HSE06 gives cubic indium nitride InN (space group F-43m) a calculated bandgap energy of 0.53 eV. As measured, InN (F-43m) has a band gap of 0.61 eV (zincblende, direct).